First-principles data

NiGaAl (F4̄3m, #216); PBEsol+DMFT; largest paramagnetic-state d-shell local moment at long times: 0.017 μ_B; max. d-shell μ_inst: 0.942 μ_B; quasiparticle mass enhancement factor m*/mb: 1.077
CsCl-type RuGa; PBEsol+DMFT; largest paramagnetic-state d-shell local moment at long times: 0.156 μ_B; max. d-shell μ_inst: 1.468 μ_B; quasiparticle mass enhancement factor m*/mb: 1.231
V₂Te (P4/nmm, #129); PBEsol+DMFT; largest paramagnetic-state d-shell local moment at long times: 0.335 μ_B; max. d-shell μ_inst: 1.949 μ_B; quasiparticle mass enhancement factor m*/mb: 1.320
Fe₄Al₃Si (P4/mmm, #123); PBEsol+DMFT; largest paramagnetic-state d-shell local moment at long times: 0.546 μ_B; max. d-shell μ_inst: 1.702 μ_B; quasiparticle mass enhancement factor m*/mb: 1.581